r2SCAN run on amorphous InGaZnO4, Ga atom (bonded to 4 O; 3.54 Å from the defect) at an O vacancy holding one H (charge +1; as H on metal; the missing O was bonded to 1 In, 2 Ga and 1 Zn; nearest metals Zn at 2.0 Å, Ga at 2.2 Å, In at 2.3 Å, Zn at 3.3 Å and Ga at 3.4 Å) (remark: such values missed their lab check; a learned potential made the glass; includes a lasting rearrangement of the glass) finished: ⁷¹Ga quadrupolar coupling constant C_Q = -16.1 MHz, electric-field-gradient (EFG) asymmetry η = 0.58
r2SCAN run on amorphous form of Ga₂O₃, Ga atom (bonded to 5 O; 2.96 Å from the defect) at an O vacancy holding one H (charge +1; as H on metal; the missing O was bonded to 3 Ga; nearest metals Ga at 1.8 Å, Ga at 1.9 Å, Ga at 2.4 Å, Ga at 3.3 Å and Ga at 3.6 Å) (remark: such values missed their lab check; a learned potential made the glass) finished: ⁷¹Ga quadrupolar coupling constant C_Q = 13.3 MHz, electric-field-gradient (EFG) asymmetry η = 0.19